Computed values

## YCo2Si2 (I4/mmm)
PBEsol+DMFT results
largest lasting moment of a d shell in the paramagnet: 0.122 μB
largest instantaneous moment of a d shell: 1.369 μB
mass enhancement of the quasiparticles: 1.236

## TaWTi3C5 (R3m)
PBEsol+DMFT results
largest lasting moment of a d shell in the paramagnet: 0.059 μB
largest instantaneous moment of a d shell: 1.505 μB
mass enhancement of the quasiparticles: 1.035

## FeAlSn (I4mm)
PBEsol+DMFT results
largest lasting moment of a d shell in the paramagnet: 0.901 μB
largest instantaneous moment of a d shell: 1.845 μB
mass enhancement of the quasiparticles: 2.888

## HfTa3Cr4 (P4/mmm)
PBEsol+DMFT results
largest lasting moment of a d shell in the paramagnet: 0.500 μB
largest instantaneous moment of a d shell: 1.992 μB
mass enhancement of the quasiparticles: 1.384

## CaMnIrGe2 (I-4m2)
PBEsol+DMFT results
largest lasting moment of a d shell in the paramagnet: 2.675 μB
largest instantaneous moment of a d shell: 3.036 μB

## Ba2LaRuO6 (R-3)
PBEsol+DMFT results
largest lasting moment of a d shell in the paramagnet: 2.387 μB
largest instantaneous moment of a d shell: 2.698 μB

## AuCoS2 (P2/c)
PBEsol+DMFT results
largest lasting moment of a d shell in the paramagnet: 0.000 μB
largest instantaneous moment of a d shell: 1.268 μB
mass enhancement of the quasiparticles: 1.155

## CrCo2 (Cm), external pressure of 8 GPa
PBEsol+DMFT results
largest lasting moment of a d shell in the paramagnet: 0.288 μB
largest instantaneous moment of a d shell: 2.013 μB
mass enhancement of the quasiparticles: 1.488

## Mg6Ni2Ag (P-3m1)
PBEsol+DMFT results
largest lasting moment of a d shell in the paramagnet: 0.055 μB
largest instantaneous moment of a d shell: 0.858 μB
mass enhancement of the quasiparticles: 1.133

## VZnHgGa (Pmma)
PBEsol+DMFT results
largest lasting moment of a d shell in the paramagnet: 1.147 μB
largest instantaneous moment of a d shell: 2.321 μB
mass enhancement of the quasiparticles: 2.020

## Fe6Ga2Al (C2/m)
PBEsol+DMFT results
largest lasting moment of a d shell in the paramagnet: 1.738 μB
largest instantaneous moment of a d shell: 2.315 μB
mass enhancement of the quasiparticles: 4.241

## CuO (C2/m)
PBEsol+DMFT results
largest lasting moment of a d shell in the paramagnet: 0.904 μB
largest instantaneous moment of a d shell: 0.959 μB

## Ca2PtNiO6 (R-3)
PBEsol+DMFT results
largest lasting moment of a d shell in the paramagnet: 0.090 μB
largest instantaneous moment of a d shell: 1.245 μB

## IrNi5 (Cmmm)
PBEsol+DMFT results
largest lasting moment of a d shell in the paramagnet: 0.216 μB
largest instantaneous moment of a d shell: 1.054 μB
mass enhancement of the quasiparticles: 1.657

## NiInSn (R3m)
PBEsol+DMFT results
largest lasting moment of a d shell in the paramagnet: 0.057 μB
largest instantaneous moment of a d shell: 0.935 μB
mass enhancement of the quasiparticles: 1.150

## V4CrCo3 (P4/mmm), +2% biaxial strain in the (001) plane
PBEsol+DMFT results
largest lasting moment of a d shell in the paramagnet: 0.717 μB
largest instantaneous moment of a d shell: 1.960 μB
mass enhancement of the quasiparticles: 1.828

## L12 CoPt3
PBEsol+DMFT results
largest lasting moment of a d shell in the paramagnet: 1.673 μB
largest instantaneous moment of a d shell: 1.944 μB
mass enhancement of the quasiparticles: 3.480

## PtPdHgIn (Pmmm)
PBEsol+DMFT results
largest lasting moment of a d shell in the paramagnet: 0.019 μB
largest instantaneous moment of a d shell: 0.631 μB
mass enhancement of the quasiparticles: 1.008

## LiAgCrO4 (I-4), at the lattice parameters of LiAgMoO4
PBEsol+DMFT results
largest lasting moment of a d shell in the paramagnet: 0.000 μB
largest instantaneous moment of a d shell: 1.702 μB

## V2MoS8 (Cmm2)
PBEsol+DMFT results
largest lasting moment of a d shell in the paramagnet: 0.106 μB
largest instantaneous moment of a d shell: 1.738 μB
mass enhancement of the quasiparticles: 1.091

## GdNi2P2 (I4/mmm), -0.8% uniaxial strain along [100]
PBEsol+DMFT results
largest lasting moment of a d shell in the paramagnet: 0.042 μB
largest instantaneous moment of a d shell: 0.967 μB
mass enhancement of the quasiparticles: 1.144

## Mo3VS8 (P-6m2), +0.75% biaxial strain in the (0001) plane
PBEsol+DMFT results
largest lasting moment of a d shell in the paramagnet: 0.496 μB
largest instantaneous moment of a d shell: 1.817 μB
mass enhancement of the quasiparticles: 1.471

## W2VCr2N5 (R3m)
PBEsol+DMFT results
largest lasting moment of a d shell in the paramagnet: 2.623 μB
largest instantaneous moment of a d shell: 2.902 μB

## TiMnRh2 (P4/mmm)
PBEsol+DMFT results
remark: not the ground state
largest lasting moment of a d shell in the paramagnet: 3.710 μB
largest instantaneous moment of a d shell: 3.850 μB

## MnFe3 (P4/mmm)
PBEsol+DMFT results
largest lasting moment of a d shell in the paramagnet: 1.794 μB
largest instantaneous moment of a d shell: 2.598 μB

## MnPt2Co3 (C2/m)
PBEsol+DMFT results
largest lasting moment of a d shell in the paramagnet: 3.216 μB
largest instantaneous moment of a d shell: 3.475 μB

## PdAu2 (Fmmm)
PBEsol+DMFT results
largest lasting moment of a d shell in the paramagnet: 0.011 μB
largest instantaneous moment of a d shell: 0.626 μB
mass enhancement of the quasiparticles: 1.023

## In3TiSn2O6 (C2/m)
PBEsol+DMFT results
largest lasting moment of a d shell in the paramagnet: 0.302 μB
largest instantaneous moment of a d shell: 1.390 μB
mass enhancement of the quasiparticles: 1.516

## Fe3Pb (P63/mmc), at the lattice parameters of Fe3Sn
PBEsol+DMFT results
largest lasting moment of a d shell in the paramagnet: 1.901 μB
largest instantaneous moment of a d shell: 2.380 μB

## Fe4IrNiGe2 (P-4m2)
PBEsol+DMFT results
largest lasting moment of a d shell in the paramagnet: 2.405 μB
largest instantaneous moment of a d shell: 2.647 μB

## V3Cr2C2N3 (R3m)
PBEsol+DMFT results
largest lasting moment of a d shell in the paramagnet: 2.366 μB
largest instantaneous moment of a d shell: 2.744 μB

## Ni2BrCl3 (P1), P1 chemical order, 36% hetero-pairs
PBEsol+DMFT results
largest lasting moment of a d shell in the paramagnet: 1.837 μB
largest instantaneous moment of a d shell: 1.880 μB